DFT results

* monoclinic ZrO2 (P21/c), Cl on O's site next to Sc on Zr's site, charge -1, spin 1/2, on the O site with 3 Zr at a mean 2.09 Å, about C1 symmetry, nucleus: Zr with 7 O at 2.07 to 2.28 Å, 3.14 Å from the atom with the most spin: DD-PBE0 on HSE06 geometries (remark: not checked against measurements) ⁹¹Zr quadrupole coupling constant CQ -9.33 MHz